Computed values

Calculations on the gas-phase conversion of WBr3F2 to WBr2F3 via protonolysis by HF with release of HBr with transition-state theory with Eckart tunneling on PBE0-D3(BJ)//ωB97X-D3(BJ) (remark: the same calculation in ωB97M-V missed its lab check on rates; overstated, as the saddle lies below the reactants; strong spin-orbit coupling is left out) yield a log10 of the bimolecular rate constant in cm³/(molecule·s) at 100 °C (high-pressure limit) of -11.8, a log10 of the bimolecular rate constant in cm³/(molecule·s) at 200 °C (high-pressure limit) of -12.1, a log10 of the bimolecular rate constant in cm³/(molecule·s) at 300 °C (high-pressure limit) of -12.3 and a log10 of the bimolecular rate constant in cm³/(molecule·s) at 400 °C (high-pressure limit) of -12.4.

With rev-vdW-DF2, we obtain for an ordered monolayer of the carboxylic acid C7H5F9O2 (R-COOH → RCOO* + H*, R = 1H,1H,2H,2H-perfluorohexyl, H* on a surface anion) on clean TiO$_2$ anatase (101) (2.58 molecules per nm², 1 per cell) (remark: this kind of calculation missed its lab check; such changes were mostly too negative) a coating-induced work function change Δφ from the vacuum level shift under flat-band conditions of 0.04 eV.

With r²SCAN with a full core hole, we obtain for an O atom (neighbours Ga at 1.83 Å (which has 5 O), In at 2.03 Å (5 O), In at 2.14 Å (5 O)) in In-Ga-O in the amorphous phase (In:Ga at. ratio 2:1) (defect-free, quenched sample 4, 1 eV broadening, energy scale calibrated to ZnO's measured peak) (remark: not checked against measurements; a learned potential made the glass) an O K-edge XANES peak height (absolute cross section, peak 1 of 4) of 0.82 Mb, an oxygen K-edge photoabsorption cross section at peak 2 of 4 of 0.93 Mb, a σ$_{abs}$ at the 3rd of 4 O K-edge peaks of 0.73 Mb and an absolute height of the 4th of 4 oxygen K-edge XAS peaks of 0.36 Mb.

With detailed balance with unit sticking on r²SCAN+rVV10//rev-vdW-DF2, we obtain for CH$_3$CH$_2$CH$_2$CH$_3$ adsorbed on Al/Cu-terminated θ-CuAl$_2$(101) (remark: the same calculation in rev-vdW-DF2 missed its lab check on binding energies) a log10 of the thermal desorption rate constant k$_{des}$ in s⁻¹ at 200 °C of 12.1, a log10 of the thermal desorption rate constant k$_{des}$ in s⁻¹ at 300 °C of 12.6 and a log10 of the thermal desorption rate constant k$_{des}$ in s⁻¹ at 400 °C of 12.9.

Calculations on a W atom occupying an Al lattice site in normal spinel magnesium aluminate with DD-RSH-CAM yield a highest stable charge state of 3 e.

With DFT (r2SCAN), we obtain for interstitial Ge at the 90° Shockley partial in Si (Fd-3m) (Burgers vector 1/6⟨112⟩, line along ⟨110⟩, glide plane (111), core structure: glide set, with the single-period reconstruction, one defect per 15.4 Å of line) (remark: this method missed its lab check; the clean core has a lower form, which was corrected for) a binding energy to the dislocation (positive = attractive) at a Fermi level 0.08 eV above the VBM of 1.50 eV and a binding energy to the dislocation (positive = attractive) at a Fermi level 0.59 eV above the VBM of 2.25 eV.

Calculations on a surface Zn atom (bonded to 3 O, and to Cl of the adsorbate; 0.1 Å below the adsorbate-free surface's top heavy atom) beside the adsorbed product of the step Si2Cl6 → SiCl3* + SiCl3* (SiCl3 = trichlorosilyl) on clean wurtzite ZnO(10$\bar{1}$0) (coverage 0.75 per nm²) with HSE06 ΔSCF on r²SCAN+rVV10 geometries (remark: its lab check passed, but had no case like this; its calibration, in a metal, may not carry over; the product may have lower forms) yield a Zn 2p3/2 core-level binding energy (CLBE, from the surface's pre-adsorption vacuum level, aligned to one measured peak) of 1026.42 eV.

With ωB97M-V/C-PCM//B3LYP-D4 with no outer waters, we obtain for the aqueous-phase ligand exchange [Cd(C$_2$O$_4$)(H$_2$O)$_4$] + C$_2$O$_4$²⁻ → [Cd(C$_2$O$_4$)$_2$(H$_2$O)$_2$]²⁻ + 2 H$_2$O (ligand, in any protonation state: oxalate) (remark: the same calculation in ωB97M-V/SMD missed its lab check) a binding constant expressed as log10 K at 25 °C of 13.9.

Calculations on a C atom (bonded to 3 H and C; one of 3 alike) of intact adsorbed tBuOH on clean Mo(110) (coverage 0.89 per nm²) with r²SCAN ΔSCF on r²SCAN+rVV10 geometries (remark: not checked against measurements) yield a core-level C 1s binding-energy shift (relative to C bonded to 3 H and C in gaseous tBuOH, after adding the adsorbate-free surface's work function) of -0.91 eV, an initial-state part of the C 1s shift (relative to C bonded to 3 H and C in gaseous tBuOH, after adding the adsorbate-free surface's work function) of 1.65 eV and a final-state (screening) part of the C 1s shift (relative to C bonded to 3 H and C in gaseous tBuOH, after adding the adsorbate-free surface's work function) of -2.56 eV.

Calculations on interstitial O near the interfaces of the Hf$_{0.5}$Zr$_{0.5}$O$_2$/SiO$_2$ stack on Si(001) (1.5 Å into the amorphous SiO2 from interface 3, the second interface of SiO2 with Hf0.5Zr0.5O2, bonded to 1 O + 1 Si at charge 0, bonded to 2 Si at charge -2, Fermi level at the VBM of Si, against O2 molecules) with HISS (remark: one site in one model; not checked against measurements) yield an E$_{form}$(q = 0) of 0.97 eV.

Calculations on a Ge atom (bonded to 2 Si at 2.42 to 2.47 Å and 1 Ge at 2.45 Å; 2.1 Å from the defect's centre; 6.4 Å into the Si0.5Ge0.5 from the interface) at a Ge vacancy (charge -1; spin moment 1 μB; 7.8 Å into the Si0.5Ge0.5 from the interface) in a stack of pseudomorphic Si0.5Ge0.5 on Si(001) with PBEsol ΔSCF on HSE06 geometries (remark: atoms' shifts narrowly missed their lab check; one small model of the interface) yield an initial-state (IS) core-level shift ΔE$_{IS}$ of Ge 2p, with the mean binding energy inside the defect-free Si$_{0.5}$Ge$_{0.5}$ taken as zero of -0.54 eV and a core-hole relaxation part of the Ge 2p chemical shift with respect to the mean line inside the defect-free Si$_{0.5}$Ge$_{0.5}$ of -0.20 eV.

Calculations on HNMe2 adsorbed on GaAs(100)-(2×2), ending in As-S pairs (coverage 0.78 per nm², intact) with rev-vdW-DF2//r²SCAN+rVV10 (remark: not checked against measurements) yield a binding energy to the surface (negative if bound) of -0.93 eV.